Formula & Symmetry & System & Method & Remark & net magnetization [μB per atom] \\
\hline
RhNi & I41/amd & (100) surface, 3.6 Å film & DFT-r2SCAN & - & 1.00 \\
Hf$_3$VTe$_8$ & R$\bar{3}$m & 2D slab, N = 2 layers & HSE06+D3(BJ) & doubtful & 0.12 \\